Simulation summary

the Si adatom on Si-terminated CrB-type ZrSi(010), ideal cut, lowest-energy termination by r2SCAN + transition-state theory with r2SCAN vibrations (remark: this method missed its lab check on pure metals' adatoms) => log₁₀(D∥ / cm² s⁻¹) of the defect at 300 °C, parallel to [001] -10.8, common logarithm of the surface mass-transport product δD (cm³/s) for diffusion along [001] in stoichiometric material at 100 °C -30.8, common logarithm of the surface mass-transport product δD (cm³/s) for diffusion along [001] in stoichiometric material at 300 °C -23.4, common logarithm of the surface mass-transport product δD (cm³/s) for diffusion along [001] in stoichiometric material at 400 °C -21.4
gallium(III) antimonide (GaSb) (space group F-43m, no. 216), substitutional Ca solute on the Ga site at a coherent (111) twin boundary, ortho-twin, in the -1 charge state by r²SCAN => net atomic charge of Ca from Bader analysis, site nearest the fault plane 1.38 e, nearest-neighbor distance of Ca on the site nearest the fault plane 2.932 Å, Bader charge on Ca in the bulk-like region far from the fault 1.38 e, distance between Ca and its closest neighboring atom, far from the fault 2.935 Å
C (space group Fd-3m), N on C's site next to interstitial H, charge 0, C3v symmetry, local vibrational mode: the 2nd highest of 2, a bend or wag of H across its bonds to C and N, 2-fold degenerate by RPBE at r2SCAN's lattice => harm. freq. 1416 1/cm
beta-trisilicon tetranitride, interstitial C atom (C(i)), charge +3, spin 1/2, about Cs symmetry, nucleus: N with 1 C at 1.43 Å and 3 Si at 1.86 to 1.89 Å, 1.43 Å from the atom with the most spin, mean of 2 alike by r2SCAN on HSE06 geometries (remark: in a test radical the isotropic part was over 25% off the all-electron value) => isotropic part of the nitrogen-14 hyperfine tensor 9.90 MHz, nitrogen-14 anisotropic hyperfine parameter (A∥ − a)/2 3.36 MHz
the reaction Rh(cyclo[CH2CH2CHCHCH2CHCHCH])(Cp)* → Rh(Cp)* + cyclo[CH2CH2CHCHCH2CHCHCH]* on Rh(111) by harmonic transition-state theory on r2SCAN+rVV10//rev-vdW-DF2 (remark: the same calculation in rev-vdW-DF2 missed its lab check on barriers; close to its periodic image, so may depend on the cell's size; DFT didn't follow the whole path; the saddle is mainly another motion than the bond's breaking; the slab's lower magnetic state isn't used) => log10 of the site-normalized backward rate constant in s⁻¹ at unit coverages, 300 °C 1.1
alpha-quartz silicon(IV) oxide (space group P3221, no. 154), Ge–N defect pair (GeSi–NO), charge +1, spin 1, about C1 symmetry, nucleus: Si with 3 O at 1.58 Å and 1 N at 1.81 Å, 1.81 Å from the atom with the most spin by DD-PBE0 on HSE06 geometries => N↑ − N↓ in the atom's Voronoi cell -0.007 electrons
an isolated pair of neutral V and Cu atoms, lowest electronic state found, head-on collision, by centre-of-mass energy by scalar-relativistic ωB97M-V (remark: not checked against measurements) => minimum interatomic separation R_min in a collision at 1000 eV 0.518 Å, minimum interatomic separation R_min in a collision at 3000 eV 0.3594 Å
TiN(100) (clean surface), reaction [C4H9O3P]H* + HfCl4 → [C4H9O3P]HfCl3* + HCl at a full inhibitor layer of butylphosphonic acid (bound by BuPO3H2 → PC4H10O3* + ½ H2; 5.6 per nm²), less one molecule per cell,, cell footprint 1.78 nm² by r2SCAN+rVV10 (remark: an unconfirmed saddle) => Bader atomic charge of the O atom taking part in the reaction, at the transition state -1.45 e, Bader atomic charge of the H atom taking part in the reaction, at the transition state 0.45 e, Bader atomic charge of the Hf atom taking part in the reaction, at the transition state 2.47 e, Bader atomic charge of the Cl atom taking part in the reaction, at the transition state -0.46 e
niobium disilicide (NbSi2) (space group P6222, no. 180), niobium–silicon divacancy by RPBE (remark: the same calculation in r2SCAN missed its lab check on diffusion in compounds; a lower path may exist) => basal-plane migration energy 2.33 eV, activation energy for diffusion in the basal plane (formation + migration), stoichiometric crystal at 300 °C 6.58 eV, migration energy along the c axis 2.33 eV, activation energy for diffusion along c (formation + migration), stoichiometric crystal at 300 °C 6.58 eV
near-interface Si dangling bond with three O neighbours in SiO2 on the polar 4H-SiC surfaces, 4.6 Å into the amorphous SiO2 from interface 1, the Si face, (0001), of 4H-SiC against SiO2, total charge 0, reaction: Si-H + HCl → Si-Cl + H2 by RPBE (remark: one path at one site in one model; not checked against measurements) => Ea (forward) 1.35 eV
monoclinic hafnium dioxide, F–H defect pair (F(i)–H(i)), charge -1, spin 1/2, about C1 symmetry, nucleus: Hf with 7 O at 2.04 to 2.25 Å, 3.52 Å from the atom with the most spin by HSE06 (remark: hardly checked against measurements for such a metal; this charge is never the stable one; the orbital term is left out, and may be large; the isotropic part lacks core polarization) => isotropic hyperfine coupling constant of ¹⁷⁷Hf 12.1 MHz, b(¹⁷⁷Hf) in A∥ = a + 2b -0.40 MHz
amorphous In-Ga-O with In:Ga = 1:1, O atom (bonded to 1 In and 2 Ga at 1.83 to 2.27 Å), quenched, defect-free, sample ID 2 by r2SCAN with semicore states (remark: such values missed their lab check; a learned potential made the glass) => ¹⁷O C_Q 4.19 MHz
wurtzite ZnO (space group P63mc), Er on Zn's site, charge +1, no free-carrier scattering, 1e20 defects/cm³ by r2SCAN + T-matrix and Boltzmann transport (remark: this method missed its lab check on dopants that give free carriers; the defect's scattering is probably a little low) => mean phonon-defect scattering rate τ⁻¹ at 1.5 THz from the force-constant perturbation VK alone 65 ns⁻¹, mean phonon-defect scattering rate τ⁻¹ at 2 THz from the force-constant perturbation VK alone 50 ns⁻¹, mean phonon-defect scattering rate τ⁻¹ at 3 THz from the force-constant perturbation VK alone 33 ns⁻¹, mean phonon-defect scattering rate τ⁻¹ at 4 THz from the force-constant perturbation VK alone 17 ns⁻¹
monoclinic zirconium oxide, Zr-site Re (ReZr), minimum-energy configuration at every charge state by HSE06 (remark: the supercell may bias an open shell's anisotropy; not checked against measurements) => linear strain dependence of the formation energy under in-plane biaxial tension on (001), defect charge +1, Fermi level pinned at the valence band edge 120 meV/%, dE_f/dε (uniaxial stress ∥ [100], tensile ε > 0, q = +1, EF = E_VBM) 55 meV/%
HfZrO4 (space group Cmmm), interstitial Ti, with the pure elements as reservoirs by HSE06 (remark: a lower state may be missing; a hybrid suits this metal reservoir poorly; not checked against measurements) => formation energy with the Fermi level at midgap -2.64 eV, most stable charge state with the Fermi level at midgap 4 e, formation energy (charge +4, Fermi level at VBM) -13.28 eV, formation energy (charge +3, Fermi level at VBM) -10.48 eV, formation energy (charge +2, Fermi level at VBM) -6.68 eV, formation energy (charge +1, Fermi level at VBM) -2.31 eV
amorphous In-Ga-Zn oxide (In:Ga:Zn = 4:1:1), O atom (bonded to 3 In and 1 Zn; 2.82 Å from the defect) at an O vacancy (charge 0; the missing O was bonded to 2 In, 1 Ga and 1 Zn; nearest metals Ga at 1.3 Å, In at 2.0 Å, In at 2.4 Å, Zn at 2.5 Å and In at 3.5 Å) by r²SCAN (remark: such values missed their lab check; a learned potential made the glass) => ¹⁷O C_Q -3.99 MHz, EFG asymmetry parameter η 0.79
gaseous CH3CHCHN(CH3)CH3, 10 Pa in N2 carrier gas at 100 Pa by unimolecular rate theory on PBE0-D3(BJ) (remark: the same calculation in ωB97M-V missed its lab check on main-group rates; faster routes may be missing) => log10 of the upper limit to the total single-step unimolecular decomposition rate in s⁻¹ at 100 °C -18.3, log10 of the upper limit to the total single-step unimolecular decomposition rate in s⁻¹ at 200 °C -10.4, log10 of the upper limit to the total single-step unimolecular decomposition rate in s⁻¹ at 300 °C -5.3, log10 of the upper limit to the total single-step unimolecular decomposition rate in s⁻¹ at 400 °C -1.7, temperature at which the upper bound on the total single-step unimolecular decomposition rate constant reaches 0.01 s⁻¹ 390 °C
gaseous AuCl(thf), thf: tetrahydrofuran by PBE0-D3(BJ) => d(Au-Cl), centre to ligand 2.210 Å, d(Au-O), centre to ligand 2.099 Å, q_IAO of the central Au 0.36 e, Q_Bader of the central Au 0.33 e
the reactant complex of the gas-phase protolysis ScBr3 + N2H4 → Sc(NH2NH)Br2 + HBr, singlet by ωB97M-V//ωB97X-D3(BJ) (remark: not checked against measurements) => relative enthalpy ΔH at 298 K (isolated reactants taken as zero) -161.0 kJ/mol
hexagonal wurtzite GaN with 4.17% anion-site P doping, Ga48P2N46 periodic cell, no epitaxial constraint, relaxed lattice, free of domain walls by r2SCAN+rVV10 (remark: not checked against measurements) => e33 0.76 C m⁻², e31 -0.40 C m⁻², e15 -0.28 C m⁻², piezoelectric modulus e31,f of a laterally clamped film -0.58 C m⁻²
RuF3 on the Al-terminated (100) surface of RuAl by rev-vdW-DF2 (remark: this method missed its lab check on binding energies; some starts fell apart, so it may be short-lived) => ΔG_ads (harmonic approximation, 200 °C, 10 Pa) -5.05 eV, ΔG_ads (harmonic approximation, 300 °C, 10 Pa) -4.74 eV, ΔG_ads (harmonic approximation, 400 °C, 10 Pa) -4.44 eV
clean (0001) facet of Ru, tricarbonyl(trimethylenemethane)ruthenium adsorbed on a full inhibitor layer of (dimethylamino)trimethylsilane (bound by SiMe3(NMe2) → SiC5H14N* + ½ H2; 1.9 per nm²), less one molecule per cell,, cell footprint 1.57 nm² by optB88-vdW//r2SCAN+rVV10 (remark: not checked against measurements) => molecular E_ads, negative for exothermic adsorption -3.19 eV
anatase (titanium(IV) oxide), Ti-site Ge (GeTi) by r2SCAN with HSE06 band edges + a polaron self-interaction correction (remark: a charge may not be stable; the host's gap is unsure; the carriers probably lie mostly on the host's atoms) => trap level Et − Ev (+/0) 0.54 eV, trap depth Ec − Et (+/0) 3.10 eV
gaseous Al(iPr)Cl2, name: dichloro(isopropyl)aluminium by binary-encounter-Bethe (BEB) theory on Hartree-Fock orbitals with an ωB97M-V threshold (remark: not checked against measurements) => total ionization cross section at an incident electron energy of 100 eV 16.0 Å², total ionization cross section at an incident electron energy of 200 eV 12.5 Å², total ionization cross section at an incident electron energy of 500 eV 7.16 Å², total ionization cross section at an incident electron energy of 1000 eV 4.30 Å²